## orthorhombic AuCu4Mg2Zn2 (No. 44)
WC results
remark: doubtful: it includes the strain energy of another functional's geometry
enthalpy of mixing ΔH_mix from the I4/mmm end members AuCu4Zn4 and AuCu4Mg4: -16.19 meV per atom